DFT results

r2SCAN meta-GGA run on orthorhombic K3RbPd2H4 [Amm2, no. 38] finished: me* = 0.34 mₑ
PET-MAD-S 1.6 (machine-learned potential) run on tetragonal Pt5InGa [P4/mmm, no. 123] finished: frequency of the lowest Γ-point optical mode (negative values denote imaginary frequencies) = 67.75 cm-1